When the tantalum vacancy (V(Ta)) in rhombohedral ordered LiTa0.25Nb0.75O3 [R3] (in the growth that favours it most) is calculated with r2SCAN with HSE06 band edges, the defect formation energy with E_F halfway between the VBM and CBM is 5.66 eV.